Simulation summary

r²SCAN predicts that a pair made of Si on the Ga site and Cd on the Ga site in GaN (defect charge of 0) (remark: such values missed their lab check) has an initial-state ΔBE(N 1s) vs. defect-free crystal (single atom at r = 1.2 Å from defect center) of -0.20 eV, a ΔEB(N 1s) relative to the perfect crystal (initial state, mean of 2 atoms 2.4 Å from the defect centre) of 0.45 eV, an initial-state N 1s core-level binding-energy shift relative to the perfect crystal (single atom 2.7 Å from the defect center, lower value of the 2 inequivalent sites at that distance) of -0.65 eV, an initial-state chemical shift of the nitrogen 1s binding energy, referenced to the perfect lattice, for the atom with the higher value of 2 distinct kinds lying 2.7 Å from the centre of the defect of -0.57 eV, an initial-state ΔBE(N 1s) vs. defect-free crystal (single atom at r = 3.2 Å from defect center) of 0.38 eV and an initial-state ΔBE(N 1s) vs. defect-free crystal (single atom at r = 3.6 Å from defect center) of -0.63 eV.